Computed values

At the r2SCAN and r2SCAN+rVV10 level, ordered Mg₀.₅Zn₀.₅Se (Pmc2₁) (remark: signs depend on the cell's orientation) shows a r33 (ionic) of 0.30 pm/V, a r42 (ionic) of -0.08 pm/V, a r23 (ionic) of -0.13 pm/V, a r13 (ionic) of -0.03 pm/V and a r51 (ionic) of -0.11 pm/V.